Simulation summary

- CaIr2Ge2 (I4/mmm), neutral Ar_i defect, supercell of 25 atoms: PBEsol near-Fermi-level density of states (DOS, window half-width ≈ 0.4 eV) 0.295 states/eV per atom
- InAu2Sb (R-3m): PBEsol lowest optical phonon frequency at Γ (imaginary shown as negative) 78.98 cm⁻¹
- GeSSe (Pmm2), atomically thin sheet, 3-layer: LDA near-Fermi-level density of states (DOS, window half-width ≈ 0.2 eV) 0.123 states/eV per atom
- Sc2Co3Ga (P63/mmc), (10-10) facet, t_film = 8.6 Å: r2SCAN near-Fermi-level density of states (DOS, window half-width ≈ 0.2 eV) 0.623 states/eV per atom, spin polarization near the Fermi level -17.54 %, largest local magnetic moment (spin contribution) 1.867 Bohr magnetons
- BaAu2GaSi (Cmme), Pd_Au defect (4-fold site), 1 out of 12: r2SCAN+rVV10 near-Fermi-level density of states (DOS, window half-width ≈ 0.4 eV) 0.478 states/eV per atom
- MgCd3Ti4N8 (P1): PET-OMat-S+D3(BJ) (machine-learned potential) Θ_D (elastic) 424.1 K
- Sc2AsSb (P63/mmc): HISS (remark: doubtful) near-Fermi-level density of states (DOS, window half-width ≈ 0.4 eV) 0.100 states/eV per atom
- NbRu3 (I4/mmm), (1 0 0) facet, t_film = 3.8 Å: LDA computed VBM–CBM gap 0.00 eV [experimental value: bulk NbRu3 (phase not stated): band gap = 0 eV (a metal, no gap)]
- Ni5Cu3In4 (P3m1), Pt_Cu defect (next to 5 In and 9 Ni), 1 out of 9: r2SCAN substitution energy E_sub -0.63 eV
- RbAg3Se2 (C2/m), neutral Ag_Rb defect, supercell of 36 atoms: PBEsol near-Fermi-level density of states (DOS, window half-width ≈ 0.4 eV) 0.120 states/eV per atom
- Ba2AgSbO6 (I4/m), (1 0 0) facet, t_film = 11.2 Å: vdW-DF-cx EA 5.17 eV
- GdPtSi (I41md), (110) surface, 5.8 Å film: PBEsol surface energy σ 1.45 J/m^2
- NbAu4 (I4/mmm), (0 0 1) facet, t_film = 10.2 Å: HSE06 computed VBM–CBM gap 0.00 eV
- Ca3Cu4Si2 (C2/m): PET-OMat-S (machine-learned potential) cell volume per atom 19.6 Å³/atom
- Cu2SnBi (P-3m1): MACE-MPA-0 (machine-learned potential) E_f 0.05 eV atom⁻¹
- Rh4Co (I4/m), (1 1 0) facet, t_film = 4.2 Å: r2SCAN+rVV10 (remark: doubtful: it includes the strain energy of another functional's geometry) surface energy σ 2.91 J/m^2
- NiCu4Al5 (P4/mmm), (1 0 1) facet, t_film = 8.7 Å: PBEsol surface energy σ 1.63 J/m^2
- MgZn2HgSTe3 (Pm): r2SCAN electron band mass 0.11 m_0
- NdRh2P2 (P4/nmm), (100) surface, 4.1 Å film: PBEsol total magnetic moment per atom 0.70 μ_B/atom
- Ba5La3S8 (R-3m), Se_S defect (next to 4 Ba and 2 La), 1 out of 16: r2SCAN lattice constant a 8.734 Å, c-axis length 21.70 Å, average nearest-neighbor distance at the 6-coordinate dopant site 3.154 Å, per-atom volume change ΔV/V_0 0.728 %
- SnSi5C4Ge2 (Pmm2), As substituting for C (site 1 of 4), 1 in 16: r2SCAN substitution energy E_sub 0.67 eV
- Ta2Si (ditantalum silicide) (I4/mcm), In_Si defect, 1 out of 8: PBEsol near-Fermi-level density of states (DOS, window half-width ≈ 0.4 eV) 0.607 states/eV per atom
- MnPdNiAu (I-4m2), Li_Ni defect, 1 out of 8: r2SCAN+rVV10 (remark: doubtful) near-Fermi-level density of states (DOS, window half-width ≈ 0.4 eV) 0.625 states/eV per atom, spin polarization near the Fermi level -6.55 %, net μ_spin per cell 0.952 Bohr magnetons, largest local magnetic moment (spin contribution) 4.192 Bohr magnetons
- Sr2MgAg4Ga3 (P-4m2), neutral V_Ga defect (4-fold site), supercell of 30 atoms: r2SCAN near-Fermi-level density of states (DOS, window half-width ≈ 0.4 eV) 0.476 states/eV per atom